First-principles data

| compound | symmetry | case | expt. | method | remark | result |
|---|---|---|---|---|---|---|
| ScTi4Rh5 | P4/mmm | - | - | HSE06 | - | electronic density of states near the Fermi level (within about 0.4 eV) 0.743 states/eV per atom |
| ReSeTe | F-43m | - | - | r²SCAN+rVV10 | - | electron band mass 0.47 m_e |
| Sc3Zn4Al2 | C2/m | - | - | GGA-PBEsol | - | elastic Debye temperature θD 455.4 K |
| Ca2Ta2O7 | Fd-3m | - | - | r²SCAN | - | calculated largest gap near EF 2.772 eV; calculated HOMO-LUMO energy gap ΔEHL 2.772 eV |
| Al3InAs2Sb2 | P3m1 | (11-20) slab, slab thickness = 4.2 Å | - | GGA-PBEsol | - | calculated direct band gap 1.662 eV |
| VTiGe | P4/nmm | (001) slab, slab thickness = 21.0 Å | - | MVS | - | electronic density of states near the Fermi level (within about 0.2 eV) 0.682 states/eV per atom; spin polarization near the Fermi level 23.41 %; largest local spin magnetic moment μ_spin 0.755 μB |
| Zn4CdSe2Te3 | Cm | - | - | GGA-PBEsol | - | ΔHf -0.48 eV/atom |
| Al2Cu3NiHf2 | P3m1 | Zr_Hf (14-fold site), 1 out of 8 | - | r²SCAN | - | lattice parameter a 4.156 Å; lattice constant c 7.915 Å; mean distance between the dopant and its 14 nearest neighbours 2.891 Å; atomic volume change ΔΩ/Ω0 0.262 % |
| Ga3AlAs4 | P21 | neutral Ga interstitial, 64-atom cell, from the pure elements | - | PET-OMat-S (machine-learned potential) | - | formation energy 1.85 eV |
| MnAsSe4 | - | Ti substituting for Mn in a sheet, 16.7% Ti | - | HSE06 | - | net μ_spin per cell 12.83 μB; largest local spin magnetic moment μ_spin 3.367 μB |
| GaInSe3 | C2/m | two-dimensional crystal, number of layers: 1 | - | HSE03 | - | valence band maximum below the vacuum level 6.72 eV |
| MnBaAs2O8 | C2/m | (110) slab, slab thickness = 8.9 Å | - | r²SCAN | not the ground state | largest local spin magnetic moment μ_spin 2.252 μB |
| PbPt5Si | P4/mmm | As_Si, 1 out of 4 | - | HSE06 | - | substitution energy E_sub 1.62 eV |
| FeSi2 | P4/mmm | - | formation enthalpy = -77.8 kJ/mol (tetragonal) | HSE06 | doubtful: it includes the strain energy of another functional's geometry | ΔHf -0.03 eV/atom |
| Ba3Zn2Sn4 | C2/m | - | - | r²SCAN | - | ΔHf -0.66 eV/atom |
| MnPbBr4 | P2/m | - | - | LDA+U | - | hole effective mass (harmonic mean over directions) 0.991 m_e; largest local spin magnetic moment μ_spin 4.606 μB |
| SnSi7C8 | Pmm2 | - | - | HISS+SOC | - | incompressibility 231 GPa |
| CrSnO4 | I-4m2 | - | - | PBEsol+DMFT | - | maximum PM-phase persistent d-shell moment 1.957 μB; instantaneous d-shell moment (maximum over sites) 2.365 μB |
| Ni3Hf2 | Cmce | - | - | r²SCAN | - | cell volume per atom 14.8 Å³/atom |
| Zn4O3S | I-42m | - | - | HSE06 | - | calculated energy band gap 2.33 eV |
| InPt4Sc3 | R-3m | Va_Sc⁰ (14-fold site), supercell size: 32 atoms | - | HSE06 | - | electronic density of states near the Fermi level (within about 0.4 eV) 0.404 states/eV per atom |
| ZrBaP2 | R-3m | (11-20) slab, slab thickness = 9.8 Å | - | optB86b-vdW | - | electronic density of states near the Fermi level (within about 0.2 eV) 0.301 states/eV per atom |
| Nb2TaHf3C6 | C2/m | (010) slab, slab thickness = 9.6 Å | - | PET-MAD-S 1.6 (machine-learned potential) | - | surface energy σ 3.62 J m⁻² |
| Ga3PAsSb | Pmn2_1 | Be_Ga (next to 1 As, 2 P and 1 Sb), 1 out of 12 | - | GGA-PBEsol | doubtful | substitution energy E_sub 0.39 eV |